{"compound": "monolayer Bi2Te3 on W(100)", "method": "r²SCAN+rVV10 with HSE06 band edges", "remark": "the sheet didn't stay whole; this method failed a lab check: a barrier's change between two contacts, against spectra", "electron barrier [eV]": -0.859, "hole barrier [eV]": 1.297}
{"compound": "Zr₃Si₂/Cd₂SeTe (001) Schottky contact", "method": "r²SCAN with HSE06 band edges", "remark": "this method failed its lab check", "electron barrier [eV]": -0.10}
{"compound": "ErAs/InGaP₂ (001) Schottky contact", "method": "r²SCAN with HSE06 band edges", "remark": "this method failed a lab check: a barrier's change between two contacts on one III–V crystal; this method failed a lab check: a barrier's change between two nitrides or other such compounds on Si or Ge; 4f levels left out", "electron barrier [eV]": 0.76, "hole barrier [eV]": 0.97}
{"compound": "P21/m NbSe3(001) on Ia-3d Y3Al5O12(110)", "method": "r²SCAN+rVV10 with HSE06 band edges", "remark": "this method failed a lab check: a barrier's change between two metals on one substrate", "electron barrier [eV]": 3.28, "hole barrier [eV]": 2.96}
{"compound": "monolayer PbI₂ on a 1T-TaSe₂ electrode", "method": "r²SCAN+rVV10 with HSE06 band edges", "remark": "this method failed a lab check: a barrier's change between two contacts, against spectra", "electron barrier [eV]": 0.643}
{"compound": "AuSb₂/AlGaAs₂ (110) Schottky contact", "method": "r²SCAN with HSE06 band edges", "remark": "this method failed its lab check", "electron barrier [eV]": 0.96, "hole barrier [eV]": 0.78}
{"compound": "ScCu₂Ga/AlGaSb₂ (001) Schottky contact", "method": "r²SCAN with HSE06 band edges", "remark": "this method failed its lab check", "electron barrier [eV]": 0.34, "hole barrier [eV]": 0.50}
{"compound": "amorphous Ti₀.₈Nd₀.₂O₁.₉/GaP stack", "method": "r²SCAN with hybrid band edges", "remark": "a learned potential made the glass; this method failed its lab check; 4f levels left out", "electron barrier [eV]": 0.363}
{"compound": "Pt3Sn(111) on Si3N4(10−10) (α-silicon nitride structure)", "method": "r²SCAN+rVV10 with HSE06 band edges", "electron barrier [eV]": 4.60}
{"compound": "Co(0001) on LaScO3(010) (orthorhombic perovskite structure)", "method": "r²SCAN+rVV10 with HSE06 band edges", "electron barrier [eV]": 2.90}
{"compound": "amorphous Ti₀.₇Ga₀.₃O₁.₈₅/monolayer MoTe₂ stack", "method": "r²SCAN with hybrid band edges", "remark": "a learned potential made the glass; this method failed its lab check", "electron barrier [eV]": 0.206}
{"compound": "TaN/β-Ga₂O₃ (2̄01) Schottky contact", "method": "r²SCAN with HSE06 band edges", "remark": "this method failed its lab check", "electron barrier [eV]": 0.31, "hole barrier [eV]": 3.88}
{"compound": "monolayer Bi₂Te₃ on a Ga (010) electrode", "method": "r²SCAN+rVV10 with HSE06 band edges", "remark": "this method failed a lab check: a barrier's change between two contacts, against spectra", "electron barrier [eV]": -0.873, "hole barrier [eV]": 1.311}
{"compound": "Hf (0001)/PbClF (001) stack", "method": "r²SCAN+rVV10 with HSE06 band edges", "remark": "this method failed a lab check: a barrier's change between two metals on one substrate", "electron barrier [eV]": 1.01}
{"compound": "Fm-3m ScSb(100) on Pbca ZnAs(001)", "method": "r²SCAN+rVV10 with HSE06 band edges", "remark": "this method failed a lab check: a barrier's change between two metals on one substrate", "electron barrier [eV]": 0.51, "hole barrier [eV]": 0.40}
{"compound": "Ti₃InN (100)/KMgH₃ (100) stack", "method": "r²SCAN+rVV10 with HSE06 band edges", "remark": "this method failed a lab check: a barrier's change between two metals on one substrate", "electron barrier [eV]": 0.01, "hole barrier [eV]": 3.61}
{"compound": "Yb/β-Ga₂O₃ (100) Schottky contact", "method": "r²SCAN with HSE06 band edges", "remark": "this method failed its lab check", "electron barrier [eV]": 0.13, "hole barrier [eV]": 4.06}
{"compound": "Cd(0001) on LiTaO3(11−20) (lithium niobate structure)", "method": "r²SCAN+rVV10 with HSE06 band edges", "electron barrier [eV]": 1.20}
{"compound": "NbAs (001)/NaMgAs (001) stack", "method": "r²SCAN+rVV10 with HSE06 band edges", "remark": "this method failed a lab check: a barrier's change between two metals on one substrate", "electron barrier [eV]": 1.59, "hole barrier [eV]": 0.16}
{"compound": "PdSn4 on ZnO(000-1)", "method": "r²SCAN with HSE06 band edges", "remark": "this method failed its lab check", "electron barrier [eV]": -0.02, "hole barrier [eV]": 2.52}
{"compound": "amorphous Al0.7Ta0.3O1.8 on 4H-SiC", "method": "r²SCAN with hybrid band edges", "remark": "a learned potential made the glass; this method failed a lab check: barrier for electrons", "electron barrier [eV]": 0.789}
{"compound": "LaRh (010)/Ba₂BiSbO₆ (112̄0) stack", "method": "r²SCAN+rVV10 with HSE06 band edges", "remark": "this method failed a lab check: a barrier's change between two metals on one substrate", "electron barrier [eV]": 0.74}
{"compound": "tetragonal YSi₂ (001)/La₂Sn₂O₇ (100) stack", "method": "r²SCAN+rVV10 with HSE06 band edges", "remark": "this method failed a lab check: a barrier's change between two metals on one substrate", "electron barrier [eV]": 0.72, "hole barrier [eV]": 3.72}
{"compound": "P-62m TaN(10-10) on Pm-3m KMnF3(111)", "method": "r²SCAN+rVV10 with HSE06 band edges", "remark": "this method failed a lab check: a barrier's change between two metals on one substrate", "electron barrier [eV]": 2.26, "hole barrier [eV]": 2.81}